adlayer of acac on Si-terminated CoSi2(111), 1.49 nm² cell, acac: acetylacetonate / RPBE//rev-vdW-DF2 (remark: not checked against measurements) / E_f/adsorbate (mean) at 0.7 per nm², gas references CH4, H2O and H2: 6.18 eV / E_f/adsorbate (mean) at 1.3 per nm², gas references CH4, H2O and H2: 6.23 eV / E_f/adsorbate (mean) at 2.0 per nm², gas references CH4, H2O and H2: 6.34 eV / E_f/adsorbate (mean) at 2.7 per nm², gas references CH4, H2O and H2: 6.42 eV / E_f/adsorbate (mean) at 3.4 per nm², gas references CH4, H2O and H2: 6.78 eV
adsorbate-free Mo (110) facet, Cl atom (bonded to 3 Mo of the surface) of the adsorbed product of the step BCl3 → BCl2* + Cl*, θ = 0.89 nm⁻² / PBEsol ΔSCF on r2SCAN+rVV10 geometries (remark: not checked against measurements; the product may have lower forms) / chemical shift of the chlorine 2p3/2 binding energy relative to chlorine bonded to boron in BCl3 vapour, corrected by adding the work function of the adsorbate-free surface: -2.65 eV
clean Ru(0001) vs. amorphous HfO2 with 6.7 OH/nm², initial uptake of (cyclopentadienyl)tris(dimethylamido)hafnium after the inhibitor diethyl sulfide (100 Pa; a full layer wherever it stays), partial pressure of the precursor: 10 Pa / transition-state theory on rev-vdW-DF2//r2SCAN+rVV10 (no better than guessing on published processes) (remark: this method missed its lab check on sticking probabilities; first steps on ideal surfaces, not a film's selectivity; one patch of a glass that a learned potential made; this approach missed its lab check on selectivity; uptake on Ru(0001) is rough) / log10 uptake rate on Ru(0001) minus log10 uptake rate on HfO2 at 150 °C: -16.0 / log10 uptake rate on Ru(0001) minus log10 uptake rate on HfO2 at 250 °C: -15.0 / log10 uptake rate on Ru(0001) minus log10 uptake rate on HfO2 at 350 °C: -14.0
clean m-WO3(001), surface W atom (bonded to 5 O; 2.4 Å below the surface's top heavy atom; one of 4 alike) / PBEsol ΔSCF on r2SCAN+rVV10 geometries (remark: its lab check passed, but had no case like this; its calibration, in a metal, may not carry over; functionals disagree widely; less sure for a transition metal in a compound) / W 4f7/2 BE (vs. E_vac, one-point calibration to experiment): 41.37 eV
neutral Br atom interacting with a second neutral Br atom in vacuum, lowest electronic state found, classical scattering, repulsive part of the potential, vs. center-of-mass energy / scalar-relativistic r2SCAN (remark: not checked against measurements) / diffusion cross section at 100 eV: 4.48 Å² / diffusion cross section at 300 eV: 2.73 Å² / diffusion cross section at 1000 eV: 1.45 Å² / diffusion cross section at 3000 eV: 0.763 Å²
the aqueous cleavage of the Si-Cl bond of SiH3-Cl by water, 3 further explicit waters, in pure water, associative path / DLPNO-CCSD(T)/CBS//B3LYP-D4 plus ωB97M-V/SMD solvation (remark: this method missed its lab check) / free energy of the pre-reaction complex with respect to the isolated reactants at 25 °C: 21.6 kJ/mol / Gibbs free energy change for forming the intermediate adduct from the separated reactants at 25 °C: 18.0 kJ/mol / G_rel of transition state 2 (H transfer and Si–Cl bond rupture, 25 °C, zero at the isolated reactants): 33.5 kJ/mol / relative Gibbs energy of the post-reaction complex (25 °C, separated reactants as zero): 2.2 kJ/mol
gas-phase ligand-exchange reaction ScCl3 + AlI3 → ScCl2I + AlClI2 / ωB97X-D3(BJ) / d(Sc–I) of the new bond in the first product: 2.61 Å / first-product Mayer bond order for the newly created Sc–I bond: 1.16 / Hirshfeld atomic charge of scandium in product 1: 0.62 e
otherwise bare Ge(001)-(2×1), reaction SiH2* → SiH* + H* (decomposition of an adsorbed fragment; the group's H moves to a surface Ge atom that is bonded to its site) bridging neighbouring atoms of two dimers in one row (Ge and Sn), surface cell area 2.56 nm² / transition-state theory on r2SCAN+rVV10 (remark: this method missed its lab check on barriers; the surface rearranged as it relaxed) / log10 of the rate constant in s⁻¹ from the start of the path at 300 °C: 5.0 / log10 of the rate constant in s⁻¹ from the start of the path at 400 °C: 6.2 / log10 of the rate constant in s⁻¹ from the start of the path at 500 °C: 7.2
zinc-blende GeSi (F-43m), Fe on Ge's site, ordered model, charge -1, 1 unpaired electron / PBEsol (partly with r2SCAN force constants) + T-matrix (remark: not checked against measurements; leaves out scattering by the defect's spin or reorientation; rough, as its electronic state depends on the k-points; the real, disordered material conducts heat much less well) / frequency of resonant phonon scattering: 1.4 THz
amorphous Mo54Si36O10, melt-quenched / r2SCAN on PBEsol geometries (remark: a learned potential made the glass) / density of states at the Fermi level: 0.53 states/(eV atom)
a-GaZnO (Ga:Zn = 5:1), Zn atom (neighbours O at 1.93, 1.94 and 1.97 Å; nearest metal Ga at 2.95 Å; 2.34 Å from the defect) at an O vacancy (charge +1; the missing O was bonded to 2 Ga and 1 Zn; nearest metals Ga at 1.5 Å, Zn at 2.3 Å, Ga at 2.4 Å, Ga at 3.0 Å and Zn at 3.5 Å) / DFT-r2SCAN (remark: not checked against measurements; a learned potential made the glass; the isotropic part lacks core polarization; this form is never the stable one in HSE06) / isotropic ⁶⁷Zn hyperfine coupling constant: 30.9 MHz / ⁶⁷Zn HFC tensor principal value of least magnitude: 27.4 MHz / ⁶⁷Zn HFC tensor principal value of intermediate magnitude: 29.1 MHz / ⁶⁷Zn hyperfine tensor eigenvalue of greatest magnitude: 36.2 MHz
gas-phase dissociative ionization e⁻ + Mo(NtBu)Cl → Mo(NtBu)⁺ + Cl + 2 e⁻ / ωB97M-V//ωB97X-D3(BJ) (remark: not checked against measurements) / minimum energy thermochemically required for the reaction at 0 K: 10.99 eV